The As_Se defect in PtTeSe4 (C2/m, No. 12) (Wyckoff site 4i, x = 0.38, y = 0, z = 0.09) was studied in r2SCAN+rVV10 with HSE06 band edges, where its (-1/0) charge transition level above the VBM equals 0.01 eV and its (-1/0) charge transition level below the CBM equals 0.42 eV.

a half-Heusler FeNbSb(111) slab (Sb termination above Fe, from the bulk band edges) was studied in r2SCAN meta-GGA, where its CBM depth below vacuum equals 4.18 eV.

The La_Hg defect in ordered Hg0.25Cd0.75Te (P-4m2, No. 115) (under the most favorable growth conditions for the defect) was studied in r2SCAN+rVV10 with HSE06 band edges, where its formation energy E_f of the defect with charge +1 for a Fermi level at the top of the valence band equals 0.80 eV, its formation energy E_f of the defect with charge 0 for a Fermi level at the top of the valence band equals 1.91 eV and its formation energy E_f of the defect with charge -1 for a Fermi level at the top of the valence band equals 3.62 eV.

Within r2SCAN+U, calcium titanium oxide (CaTi2O4) (Cmcm, No. 63) is found to have an E_form of -3.28 eV atom⁻¹.